Simulation summary

## amorphous Ga-Zn mixed oxide with a molar Ga-to-Zn ratio of 1:1, Zn atom (bonded to 4 O; 3.41 Å from the defect) at an O vacancy (charge +2; the missing O was bonded to 2 Ga and 1 Zn; nearest metals Ga at 1.6 Å, Ga at 2.0 Å, Zn at 2.0 Å, Zn at 3.0 Å and Zn at 3.4 Å)
r2SCAN results
remark: not checked against measurements; a learned potential made the glass; includes a lasting rearrangement of the glass; without the cell's charged background, about 0.2 eV higher per unit of positive charge; with the core hole its sign may differ
Zn 1s BE shift (initial state only) vs. mean Zn BE of the defect-free film: -0.05 eV
Zn 1s binding energy shift without final-state effects, relative to the same atom in the absence of the defect: -0.29 eV

## Al<sub>2</sub>SiO<sub>5</sub>/GaN(0001) interface with a nearby nitrogen vacancy, 1.5-Å depth in GaN relative to interface 1, (0001) (Ga-polar) GaN face adjoining Al<sub>2</sub>SiO<sub>5</sub>, bonded to 4 Ga atoms
HSE06 results
remark: one site in one model; a metastable level; the defect moves or rebonds away from this site; includes a wider rearrangement of the stack; not converged with the cell's size; this method missed its lab check; includes rebonding
E<sub>T</sub>,vert(+2→+1) − E<sub>V</sub>(GaN): 3.48 eV
reorganization energy in the final charge state, q = +2 → +1: 1.40 eV
E<sub>T</sub>,vert(+1→+2) − E<sub>V</sub>(GaN): 0.00 eV
reorganization energy in the final charge state, q = +1 → +2: 2.08 eV
mass-weighted distortion ΔQ (+2/+1): 20.7 amu^½ Å

## amorphous In-Zn mixed oxide with a molar In-to-Zn ratio of 1:3, Zn atom (neighbours O at 1.97, 2.00 and 2.09 Å; H at 1.67 Å; nearest metal Zn at 2.88 Å; 1.67 Å from the defect) at an O vacancy with one H 2.2 Å away (charge -1; as H on metal; the missing O was bonded to 1 In and 3 Zn; the metals nearest to the vacant site are Zn at 1.6 Å, In at 1.9 Å, Zn at 2.1 Å, Zn at 2.2 Å and Zn at 3.2 Å)
r2SCAN results
remark: such values missed their lab check; a learned potential made the glass; the structure isn't a minimum in HSE06; it may ionize in a larger cell; metals trap two of the electrons, and in HSE06 such forms are almost never as stable as charge +1
⁶⁷Zn C_Q: 21.9 MHz
quadrupolar asymmetry parameter η<sub>Q</sub>: 0.72

## amorphous indium gallium zinc oxide with an atomic ratio of In:Ga:Zn = 2:1:3, Zn atom (bonded to 4 O; 2.82 Å from the defect) at an O vacancy with one H 2.6 Å away (charge -1; as H on metal; the missing O was bonded to 3 In and 1 Zn; the metals nearest to the vacant site are In at 1.8 Å, Zn at 2.3 Å, In at 2.3 Å, In at 2.6 Å and Zn at 2.8 Å)
r2SCAN results
remark: such values missed their lab check; a learned potential made the glass; it may ionize in a larger cell; metals trap two of the electrons, and in HSE06 such forms are almost never as stable as charge +1
⁶⁷Zn C_Q: 19.2 MHz
quadrupolar asymmetry parameter η<sub>Q</sub>: 0.58